Computed values

We ran r²SCAN on InCl in Cmcm and found that its hole mass in the heaviest direction is 1.74 mₑ, its holes' distance to the next band at their edge is 1.80 eV, its electrons' least distance to the next band, among the states near their edge is 1.14 eV, its holes' least distance to the next band, among the states near their edge is 1.64 eV and its limited density-of-states mass of the electrons in r2SCAN is 0.50 mₑ.